Simulation summary

Crystal & Case & Theory & Remark & Result \\
\hline
H$_{3}$PO$_{4}$-induced splitting of the Si–N bond in a water-solvated silicon nitride cluster (Si(NHSiH$_{3}$)(NH$_{2}$)$_{2}$-NHSiH$_{3}$) & 3 extra explicit H2O, [etchant] = 1 M, associative pathway & LC-ωPBE-D3(BJ)/SMD//B3LYP-D4 & this method missed its lab check & Gibbs energy of the reactant complex relative to the separated reactants (25 °C) -12.0 kJ/mol; Gibbs energy of the first transition state relative to the separated reactants (Si-O forms, 25 °C) 5.8 kJ/mol; Gibbs energy of the first intermediate relative to the separated reactants (adduct, 25 °C) -37.8 kJ/mol; Gibbs energy of the second transition state relative to the separated reactants (2 H transfers, 25 °C) -16.5 kJ/mol; Gibbs energy of the second intermediate relative to the separated reactants (adduct, 25 °C) -43.4 kJ/mol; Gibbs energy of the third transition state relative to the separated reactants (Si-N breaks, 25 °C) -25.7 kJ/mol \\
aqueous cleavage of the Si-O bond of Si(SiH3)3-OH (a cluster model of silicon) by HF with H3O⁺ & adduct-free direct pathway, 1 M etchant as a preformed complex, 3 added explicit waters & ωB97M-V/SMD//B3LYP-D4 & this method missed its lab check & Gibbs energy of the reactant complex relative to the separated reactants (25 °C) 26.0 kJ/mol; Gibbs energy of the transition state relative to the separated reactants (Si-F forms, Si-O breaks and 3 H transfers, 25 °C) 45.5 kJ/mol; Gibbs energy of the product complex relative to the separated reactants (25 °C) 0.0 kJ/mol \\